Task: estimate the rev-vdW-DF2 result for a neutral Se interstitial in AgInSe2O8 (space group C2/m) (36-atom cell, from the pure elements) (remark: doubtful: it includes the strain energy of another functional's geometry).
Answer: formation energy 0.34 eV

Q: What does DFT-r2SCAN give for a neutral Li interstitial in Cd₂Hg₃S₃Se₂ (space group Imm2) (30-site supercell, all Δμ = 0 relative to the elemental phases)?
A: The formation energy is -0.81 eV.

Task: estimate the DFT-r2SCAN result for a neutral vacant O site in Mg₂BiO₄ (space group I4₁/amd) (28-site supercell, all Δμ = 0 relative to the elemental phases).
Answer: formation energy 1.22 eV

Task: estimate the DFT-HSE06 result for a neutral O vacancy (site 2 of 5) in Lu2GeSiO7 (space group Cm) (33-atom cell, from the pure elements).
Answer: formation energy 6.18 eV

Q: What does SevenNet-0 (machine-learned potential) give for a neutral vacant Se site in a sheet of ScSeCl (36-site supercell, all Δμ = 0 relative to the elemental phases)?
A: The formation energy is 2.39 eV.

Q: What does SevenNet-l3i5 (machine-learned potential) give for neutral As on the P site (site 4 of 4) in In₆AlP₄As₃ (space group Cm) (42-site supercell, all Δμ = 0 relative to the elemental phases)?
A: The formation energy is 0.01 eV.

Task: estimate the DFT-HSE06 result for a neutral vacant Zr site (site 1 of 5) in ScZr₁₂Al₃ (space group P4/mmm) (32-site supercell, all Δμ = 0 relative to the elemental phases) (remark: doubtful: it includes the strain energy of another functional's geometry).
Answer: formation energy 2.41 eV

Q: What does PET-OMat-S (machine-learned potential) give for neutral vanadium on the W site in VWCr₂ (space group P4/mmm) (32-site supercell, all Δμ = 0 relative to the elemental phases)?
A: The formation energy is -0.16 eV.

Task: estimate the DFT-HSE06 result for a neutral vacant In site (site 2 of 3) in In₃Ga₄AlAs₈ (space group Amm2) (32-site supercell, all Δμ = 0 relative to the elemental phases) (remark: doubtful: it includes the strain energy of another functional's geometry).
Answer: formation energy 4.07 eV

Task: estimate the DFT-PBEsol result for neutral Ga on the Al site (site 1 of 2) in GaAl₂N₃ (space group C2/m) (48-site supercell, all Δμ = 0 relative to the elemental phases) (remark: doubtful: the cell isn't fully relaxed).
Answer: formation energy 2.51 eV

Task: estimate the DFT-r2SCAN result for neutral As on the P site (site 3 of 5) in TaNb₇AsP₇ (space group P2) (32-site supercell, all Δμ = 0 relative to the elemental phases).
Answer: formation energy 0.72 eV

Task: estimate the PET-OMat-S+D3(BJ) (machine-learned potential) result for the neutral N self-interstitial in YSc₂InN₄ (space group Pmmm) (32-site supercell, all Δμ = 0 relative to the elemental phases).
Answer: formation energy 2.15 eV

Q: What does r2SCAN+D4 give for a neutral vacant P site (site 3 of 4) in In₅AlP₆ (space group Pmm2) (24-site supercell, all Δμ = 0 relative to the elemental phases) (remark: doubtful: it includes the strain energy of another functional's geometry)?
A: The formation energy is 2.93 eV.

Q: What does DFT (LDA) give for neutral vanadium on the Te site (site 2 of 4) in TaV₃Te₈ (space group P-6m2) (36-site supercell, all Δμ = 0 relative to the elemental phases) (remark: doubtful: it includes the strain energy of another functional's geometry)?
A: The formation energy is 3.65 eV.

Task: estimate the BEEF-vdW result for a neutral Ti vacancy (site 1 of 4) in Ti4Pt4GeSi3 (space group R3m) (36-atom cell, from the pure elements) (remark: doubtful: it includes the strain energy of another functional's geometry).
Answer: formation energy 3.62 eV

Task: estimate the DFT-r2SCAN result for a neutral vacant Pd site (site 2 of 4) in Mg₂TiPd₉ (space group P4/mmm) (48-site supercell, all Δμ = 0 relative to the elemental phases).
Answer: formation energy 1.39 eV

Task: estimate the DFT-r2SCAN result for neutral Pt on the Ir site (next to 10 Ir and 2 Pt) in Ir₇Pt (space group Fm-3m) (supercell of 32 atoms, under platinum-rich conditions).
Answer: formation energy 0.13 eV

Task: estimate the mBEEF result for a neutral vacant C site (site 3 of 3) in GeSi₄C₅ (space group C2) (40-site supercell, all Δμ = 0 relative to the elemental phases) (remark: doubtful: it includes the strain energy of another functional's geometry).
Answer: formation energy 3.21 eV

Task: estimate the PET-OMat-S (machine-learned potential) result for a neutral vacant Ta site (next to 5 Ge, 8 Ta and 2 V) in Ta₉VGe₆ (space group Amm2) (32-site supercell, all Δμ = 0 relative to the elemental phases).
Answer: formation energy 1.74 eV

Q: What does optPBE-vdW give for a neutral Ni-on-S antisite in MnNiSTe (space group R3m) (28-atom cell, from the pure elements) (remark: doubtful: it includes the strain energy of another functional's geometry)?
A: The formation energy is 2.52 eV.

Task: estimate the r2SCAN+SOC result for neutral Au on the La site in La₂AgAu₃Sn₄ (space group P-4m2) (30-site supercell, all Δμ = 0 relative to the elemental phases) (remark: doubtful: it includes the strain energy of another functional's geometry).
Answer: formation energy 4.04 eV

Task: estimate the SevenNet-l3i5 (machine-learned potential) result for a neutral vacant As site (site 2 of 2) in TaNb₃As₂P₂ (space group C2) (32-site supercell, all Δμ = 0 relative to the elemental phases).
Answer: formation energy 3.13 eV

Q: What does r2SCAN+D3(BJ)-ATM give for a neutral vacant Ge site in Sr₃GeO₅ (space group P-43m) (36-site supercell, all Δμ = 0 relative to the elemental phases)?
A: The formation energy is 10.37 eV.

Q: What does PET-MAD-S 1.6 (machine-learned potential) give for a neutral vacant C site in HfZrCS (space group R3m) (28-site supercell, all Δμ = 0 relative to the elemental phases)?
A: The formation energy is 2.80 eV.